At the DFT-r2SCAN level, Sc₅MgAu₄ (P4/mmm, tetragonal) shows an elastic constant (C11) of 135 GPa, an elastic constant (C12) of 79.6 GPa, an elastic constant (C13) of 73.0 GPa, an elastic constant (C33) of 93.7 GPa, an elastic constant (C44) of 53.2 GPa and an elastic constant (C66) of 55.4 GPa.
According to DFT-r2SCAN, BaPdPtAl₅ (Imm2, orthorhombic) has an elastic constant (C11) of 154 GPa, an elastic constant (C12) of 54.5 GPa, an elastic constant (C13) of 29.3 GPa, an elastic constant (C22) of 163 GPa, an elastic constant (C23) of 45.3 GPa and an elastic constant (C33) of 110 GPa.
At the DFT-r2SCAN level, Ag₃Al₅ (C2/m, monoclinic) shows an elastic constant (C44) of 43.3 GPa, an elastic constant (C55) of 33.5 GPa, an elastic constant (C66) of 18.4 GPa, an elastic constant (C15) of 3.8 GPa, an elastic constant (C25) of -11.5 GPa and an elastic constant (C35) of -12.5 GPa.
According to DFT-r2SCAN, Ba2Y3Si2O8F5 (Pba2) has an elastic constant (C11) of 171 GPa, an elastic constant (C12) of 74.2 GPa, an elastic constant (C13) of 65.9 GPa, an elastic constant (C22) of 190 GPa, an elastic constant (C23) of 72.6 GPa and an elastic constant (C33) of 116 GPa.
At the DFT-r2SCAN level, Mg₃Pt₂Ga₄ (C2/m, monoclinic) shows an elastic constant (C44) of 31.2 GPa, an elastic constant (C55) of 73.4 GPa, an elastic constant (C66) of 41.1 GPa, an elastic constant (C15) of -18.1 GPa, an elastic constant (C25) of -22.8 GPa and an elastic constant (C35) of -1.0 GPa.
At the DFT-r2SCAN level, Li₃FeN₂ (Ibam, orthorhombic) shows an elastic constant (C11) of 254 GPa, an elastic constant (C12) of 10.4 GPa, an elastic constant (C13) of 10.1 GPa, an elastic constant (C22) of 244 GPa, an elastic constant (C23) of 12.9 GPa and an elastic constant (C33) of 281 GPa.
At the r2SCAN+rVV10 level, C12H14N2O3 (P-1) shows an elastic constant (C44) of 5.0 GPa, an elastic constant (C55) of 7.4 GPa, an elastic constant (C66) of 6.7 GPa, an elastic constant (C14) of -1.0 GPa, an elastic constant (C15) of 5.2 GPa and an elastic constant (C16) of 0.9 GPa.
At the r2SCAN+rVV10 level, BiIn2Se4 (I4/m) shows an elastic constant (C11) of 45.6 GPa, an elastic constant (C12) of 3.9 GPa, an elastic constant (C13) of 8.7 GPa, an elastic constant (C33) of 73.7 GPa, an elastic constant (C44) of 10.0 GPa and an elastic constant (C66) of 14.2 GPa.
According to r2SCAN+rVV10, Nd2Bi (I4/mmm) has an elastic constant (C11) of 87.0 GPa, an elastic constant (C12) of 42.3 GPa, an elastic constant (C13) of 38.1 GPa, an elastic constant (C33) of 117 GPa, an elastic constant (C44) of 30.6 GPa and an elastic constant (C66) of 51.1 GPa.
At the DFT-r2SCAN level, AgSc(SO₄)₂ (C2/m, monoclinic) shows an elastic constant (C44) of 21.1 GPa, an elastic constant (C55) of 19.3 GPa, an elastic constant (C66) of 28.9 GPa, an elastic constant (C15) of 21.4 GPa, an elastic constant (C25) of 21.7 GPa and an elastic constant (C35) of 18.4 GPa.
According to DFT-r2SCAN, RbDy(SO4)2 (Pnna) has an elastic constant (C11) of 92.8 GPa, an elastic constant (C12) of 18.4 GPa, an elastic constant (C13) of 32.6 GPa, an elastic constant (C22) of 44.1 GPa, an elastic constant (C23) of 19.6 GPa and an elastic constant (C33) of 119 GPa.
At the r2SCAN+rVV10 level, C15H16O4S (P-1) shows an elastic constant (C45) of -3.6 GPa, an elastic constant (C46) of -0.7 GPa and an elastic constant (C56) of -0.1 GPa.